gaseous SnCl3(OEt)⁺, doublet, cation of: trichloro(ethoxo)tin by ωB97X-D3(BJ) (remark: the ion is at best metastable) -> maximum Cl-Sn-O angle 101 deg